{"compound": "BiInSnBr6", "space_group": "P-31c, no. 163", "method": "r2SCAN+rVV10", "hole eff. mass (ab plane) [m0]": 0.56, "hole effective mass along [001] [m0]": 0.41}
{"compound": "AgCu2SbSe4", "space_group": "I-42m, no. 121", "method": "HSE06+SOC", "electron effective mass m* [m0]": 0.07}
{"compound": "ThFe4As12", "space_group": "Im-3, no. 204", "method": "r2SCAN", "energy above the convex hull [meV/atom]": 0.0, "crystal binding energy relative to isolated atoms [eV per atom]": 3.81, "theoretical density [g/cm3]": 7.93, "formation energy per atom including spin-orbit coupling [eV per atom]": -0.339}
{"compound": "Ba3CuSb2O9", "space_group": "Cc, no. 9", "method": "r2SCAN+U", "energy above the convex hull [meV/atom]": 0.0, "theoretical density [g/cm3]": 6.80, "formation energy per atom including spin-orbit coupling [eV per atom]": -2.263}
{"compound": "HfRuSi", "space_group": "Ima2, no. 46", "method": "r2SCAN", "(ρλ)_max (worst transport axis) [×10⁻¹⁶ Ω m²]": 80.3}
{"compound": "Y4C2F", "space_group": "Imma, no. 74", "method": "r2SCAN", "(ρλ)_max (worst transport axis) [×10⁻¹⁶ Ω m²]": 30.0}
{"compound": "Li4SBr2", "space_group": "P4122", "method": "r2SCAN", "electron effective mass m* [m0]": 0.43}
{"compound": "Sr4Fe3MoO12", "space_group": "P4/mmm, no. 123", "method": "r2SCAN+U", "average Sr Bader charge [e]": 1.64, "average Fe Bader charge [e]": 1.94, "average Mo Bader charge [e]": 2.92, "average O Bader charge [e]": -1.28}